formula & symmetry & method & calculated direct band gap [eV] \\
\hline
TiZr$_2$S$_3$Se$_3$ & P3m1 & B1WC & 1.052 \\